DFT results

scalar-relativistic PBE0 run on single gas-phase pair of neutral Se and Mo atoms, lowest-lying state found, unrestricted orbitals (remark: unlike r2SCAN's) finished: 2M_S at R = 0.3 Å = 2, 2M_S at R = 1.4 Å = 2, 2M_S at R = 1.5 Å = 2, 2M_S at R = 1.6 Å = 2
HSE06 hybrid DFT run on diamond cubic Si (space group Fd-3m, no. 227), B_Si–Zn_Si, charge 0, spin 1/2, about Cs symmetry, nucleus: Si with 4 Si at 2.36 to 2.37 Å, 3.81 Å from the atom with the most spin, mean of 2 alike, the higher in isotropic coupling's size of 2 such (remark: the ground state is unsure; probably depends on the cell's size; the isotropic part lacks core polarization) finished: Si-29 contact hyperfine constant = -9.36 MHz, silicon-29 dipolar hyperfine coupling constant (A∥ − A_iso)/2 = -4.53 MHz
transition-state theory on rev-vdW-DF2//r²SCAN+rVV10 (no better than guessing on published processes) run on bare Cu(111) versus methylated amorphous SiO2 (a model of SiOCH), with 2.8 Si-CH3 and 1.4 OH per nm², initial uptake of (2,4-dimethylpentadienyl)(ethylcyclopentadienyl)ruthenium with no inhibitor, p_precursor = 10 Pa (remark: this method missed its lab check on sticking probabilities; first steps on ideal surfaces, not a film's selectivity; one patch of a glass that a learned potential made; the limits are for a further step that takes 1 s or no time; the slab may have a lower form; this approach missed its lab check on selectivity; uptake on Cu(111) may be too high; uptake on SiOCH may be too low) finished: lower bound on log10 of the ratio of uptake rates, Cu(111) to SiOCH, at 150 °C = 4.3, upper limit of log10 of the uptake rate on Cu(111) over that on SiOCH at 150 °C = 5.8
transition-state theory on optB88-vdW//r²SCAN+rVV10 run on bare (110) face of tungsten, reaction HfCp(NMe2)3 → Hf(C5H5)(NMe2)2* + NMe2* (HfCp(NMe2)3 = (cyclopentadienyl)tris(dimethylamido)hafnium) at a full inhibitor layer of benzotriazole (bound by benzotriazole → C6H5N3*; 2.0 per nm²), 1.48 nm² supercell, gas pressure 10 Pa (remark: not checked against measurements; an unconfirmed saddle; with estimated vibrations) finished: lg(k/s⁻¹) for the reaction starting from the adsorbed state, 250 °C = -17.4
harmonic transition-state theory on RPBE//rev-vdW-DF2 run on reaction TiCpCl3* + H* → TiCl3* + CpH* on N/Ti-terminated TiN(100) (remark: the saddle is only one stage's, and another may be higher; a lower minimum lies just before the saddle; DFT didn't follow the whole path) finished: log10 of the forward rate constant in site⁻¹ s⁻¹ at 200 °C and unit coverages = 4.6, log10 of the forward rate constant in site⁻¹ s⁻¹ at 300 °C and unit coverages = 5.9, log10 of the forward rate constant in site⁻¹ s⁻¹ at 400 °C and unit coverages = 6.8
rev-vdW-DF2 run on the reaction SiH3F* → SiH2F* + H* on Ru/Si-terminated CsCl-type RuSi(110) (remark: not checked against measurements) finished: surface reaction energy ΔE, each adsorbate in its own cell = 0.03 eV
HSE06 hybrid DFT run on interstitial Cl in amorphous In-Zn oxide (In:Zn = 1:5), at a site where it rests at charge -1 as a chloride ion, with Cl bonded to Zn at 2.38 Å, Zn at 2.44 Å, Zn at 2.66 Å, Fermi level at the conduction band minimum, against ½Cl2 (remark: a learned potential made the glass; not checked against measurements; one site in one model; includes a lasting rearrangement of the glass) finished: defect formation energy, q = -1 = -0.49 eV
PBEsol on r²SCAN geometries run on substitutional Rh on the Ni site in amorphous Ni50Ta50, averaged over sites (remark: not checked against measurements; a learned potential made the glass; only 2 sites gave a value; sites were chosen for an easy hop of the host's atom) finished: impurity–vacancy binding energy with a neighboring V_Ni (positive values mean attraction) = 0.21 eV, activation barrier for a jump into an adjacent vacant Ni site = 1.49 eV
DFT (PBEsol) run on polar orthorhombic (Pca21) ZrO2 with Mg on 3.12% of the cation sites and compensating vacancies on 1.56% of the O sites, biaxially strained (-1%) (111) film, one Zr31MgO63 special quasi-random supercell, monodomain state, direction 1 the long axis and direction 3 the polar axis, with P measured from fluorite (remark: not checked against measurements) finished: piezoelectric modulus e33 = -1.61 C/m2, piezoelectric modulus e31 = -1.21 C/m2, piezoelectric modulus e32 = -1.76 C/m2, piezoelectric modulus e15 = -0.21 C/m2, piezoelectric modulus e24 = 0.75 C/m2
r²SCAN+rVV10 run on antipolar Pbca-HfO2 with 6.25% of the host cations replaced by cobalt and 3.12% of the oxygen sites left vacant to compensate, σ = 0, single SQS configuration, Hf30Co2O62 (remark: not checked against measurements) finished: energy relative to the polar o-phase (Pca2_1) = -16.9 meV per formula unit
r2SCAN meta-GGA run on amorphous HfO2 layer between (001)-oriented TiN electrodes with an added O coverage of 5.2 nm⁻², int. 2 (remark: one small model of the interface) finished: areal number density of N-Hf interface bonds (electrode to oxide) = 3.4 per nm², ⟨d(N-Hf)⟩ for bonds from the electrode to the oxide = 2.70 angstrom, areal number density of Ti-O interface bonds (electrode to oxide) = 13.7 per nm², ⟨d(Ti-O)⟩ for bonds from the electrode to the oxide = 1.89 angstrom
r2SCAN meta-GGA run on amorphous indium gallium zinc oxide with an atomic ratio of In:Ga:Zn = 1:1:2, Zn atom (neighbours O at 1.90, 1.99, 2.02 and 2.31 Å; nearest metal Zn at 2.87 Å; 2.35 Å from the defect) at interstitial H (charge 0; as H on metal; nearest metals Zn at 1.7 Å, In at 2.2 Å, Zn at 2.4 Å, Zn at 2.6 Å and Zn at 3.2 Å) (remark: a learned potential made the glass; the structure isn't a minimum in HSE06; this form is never the stable one in HSE06) finished: s-channel spin population in the atom's projector augmented-wave sphere = -0.002 electrons, p component of the local spin magnetization in the PAW sphere = -0.001 electrons, net spin of d character in the atom's projector augmented-wave sphere = 0.005 electrons
transition-state theory on optB88-vdW//r²SCAN+rVV10 run on a-Al2O3 slab with 7.2 surface OH per nm², reaction [C6H6N]* + MoOF4 → F* + [C6H6N]MoOF3 at a full inhibitor layer of aniline (bound by aniline + OH* → C6H6N* + H2O; 4.5 per nm²), less one molecule per cell,, 1.11 nm² supercell, gas pressure 10 Pa (remark: not checked against measurements; from a constrained structure, not a true saddle; one patch of a glass that a learned potential made; the slab has a lower form; with estimated vibrations) finished: Arrhenius activation energy referenced to the adsorbed state at 400 °C = 0.92 eV, lg(k/s⁻¹) for the reaction starting from the adsorbed state, 400 °C = 6.4, log10 of the fraction of impinging molecules that react at 400 °C = -3.2
r2SCAN meta-GGA run on baddeleyite-type HfO2, C_O defect, O site with 3 Hf ligands, mean bond length 2.08 Å, net spin moment 0 μB when the charge is +4 and 1 μB when it is +3, metastable geometry at charge +4 (remark: it has rearranged away from the named sites; such barriers missed their lab check, and real ones can be far lower) finished: classical electron trapping barrier from configuration-coordinate potential energy curves, defect charge +4 before capture = 0.81 eV, Marcus electron-capture barrier, q = +4 = 0.61 eV
r²SCAN+rVV10 run on tetragonal P42/nmc phase of Hf0.5Zr0.5O2 with Gd (6.25% of cation sites) and Ti (3.12% of cation sites), charge-balanced by vacancies on 1.56% of the O sublattice, σ = 0, single SQS configuration, Zr15Hf14Gd2TiO63 finished: effective coordination number of Ti = 4.2, average bond length of Ti = 1.882 angstrom, effective coordination number of O = 3.3, average bond length of O = 2.145 angstrom
HSE06 hybrid DFT run on h-BN (space group P63/mmc), C on B's site, at the measured lattice, charge 0, spin 1/2, about C3v symmetry, nucleus: B with 3 N at 1.44 Å, 4.34 Å from the atom with the most spin, mean of 3 alike (remark: in a test radical the isotropic part was over 25% off the all-electron value) finished: isotropic component of the boron-11 hyperfine interaction = -0.03 MHz, ¹¹B anisotropic hyperfine constant b (A∥ = a + 2b) = -0.39 MHz